First-principles data

r2SCAN+rVV10 predicts that the band of the wag of NH2 bonded to Si (one mode per cell) at the reacting site before the step N-H* + N-Hf(NH2)3* → (N)2Hf(NH2)2* + NH3 (earlier: HfCl4 binds at N-H and loses Cl as HCl, then NH3 replaces the grafted group's Cl with NH2, releasing HCl (three times)) on (0001) face of beta-Si₃N₄ carrying 6.0 NH₂ sites and 6.0 NH sites per nm² (1.5 nm² surface cell) (remark: not checked against measurements; less sure, as it couples to atoms that were held) has an out-of-plane IR intensity per cell of 4.5 km/mol.

GGA-PBEsol predicts that the band of the Si-O stretch of OH bonded to Hf and Si (one mode per cell) at the reacting site before the step O-HfCl3* + H2O2 → O-HfCl2(OOH)* + HCl (earlier: HfCl4 binds at O-H and loses Cl as HCl) on α-cristobalite SiO2(101) with 4.9 single silanols per nm² (1.6 nm² cell) (remark: not checked against measurements; less sure, as it couples to atoms that were held) has an out-of-plane IR intensity per cell of 28 km/mol.

GGA-PBEsol predicts that the band of the bend of OH bonded to two Zn (the higher in wavenumber of 2 such; one mode per cell) at the reacting site after the step O-H* + HfCl4 → O-HfCl3* + HCl on a-InGaZnO₄ terminated by OH at an areal density of 6.9 nm⁻² (1.2 nm² surface cell) (remark: not checked against measurements; one small patch, and a learned potential made the glass; the product may have lower forms; rough, from few k-points) has an IR intensity per cell summed over both in-plane directions of 130 km/mol.

GGA-PBEsol predicts that the band of the Si-H stretch of SiH bonded to three Si (4 modes per cell) beside the reacting site before the step SnCl4(g) → SnCl3* + Cl* (at two bonded surface atoms (bare Si and bare Si)) on otherwise H-terminated Si(110) (1.3 nm² surface cell) (remark: not checked against measurements; rough, from few k-points) has an IR intensity per cell summed over both in-plane directions of 280 km/mol.